DFT results

When F on O's site in PbZrO3 in Pbam (on the 4g site with 2 Zr + 1 Pb neighbours at a mean 2.21 Å) is calculated with r2SCAN meta-GGA, the Bader charge of the F atom (defect charge +1) is -0.84 e and the Bader charge of the F atom (defect charge -1) is -0.85 e.
When F on N's site in a stack of amorphous HfO2 and amorphous SiO2 between TiN(001) electrodes with 1.7 more O per nm² (in the electrode's outer plane at interface 1 (with the amorphous HfO2), at a site bonded to 5 Ti, 8.6×10¹³ per cm²) is calculated with DFT (PBEsol) (remark: one site in one model), the Bader charge of the F atom is -0.84 e.
When a F atom occupying an As lattice site in luzonite Ga<sub>0.75</sub>Al<sub>0.25</sub>As in #215 (an ordered alloy) is calculated with r2SCAN meta-GGA, the Bader charge of the F atom (defect charge +2) is -0.92 e, the Bader charge of the F atom (defect charge 0) is -0.93 e and the Bader charge of the F atom (defect charge -2) is -0.94 e.